Computed values

crystal & space group & method & ΔE$_f$ [eV per atom] \\
\hline
CaNb(BO$_3$)$_2$ & R$\bar{3}$, #148 & r2SCAN & -2.84 \\